First-principles data

optB88-vdW//r2SCAN+rVV10 run on β-Si3N4(0001) with 6.0 OH and 6.0 NH per nm², carrying the product of O-H* + Mo(NMe2)4 → O-Mo(NMe2)3* + HNMe2, H2 adsorbed, 1.50 nm² of surface per supercell (remark: not checked against measurements; a bond of the adsorbed molecule is much longer than in the gas; the precursor's own reaction is doubtful; the slab has a lower form) finished: molecular ΔE_ads (negative for binding) = 0.04 eV